DFT results

r²SCAN+rVV10 gives the band of the O-H stretch of weakly hydrogen-bonded OH bonded to Si (4 modes per cell) at the reacting site before the step O-MoOCl3* + NH3 → O-MoOCl2(NH2)* + HCl (earlier: MoOCl4 binds at O-H and loses Cl as HCl) on alpha-cristobalite SiO2 (101) surface carrying 4.9 × 10¹⁴ single silanols/cm² (cell area 1.6 nm²) a mean bond length ⟨r⟩ of the stretching bonds of 0.964 Å, a longitudinal Cartesian force constant between the bonded atoms of 48.6 eV/Å² and a H-bond distance from H to the acceptor Cl or O of 2.53 Å.